First-principles data

When ordered Ba2.5Ca1.5Cd in P1, No. 1 is calculated with vdW-DF3-opt1 (remark: doubtful: it includes the strain energy of another functional's geometry), the ΔE_mix vs. I4/m Ca4Cd and I4/m Ba4Cd is 21.26 meV per atom.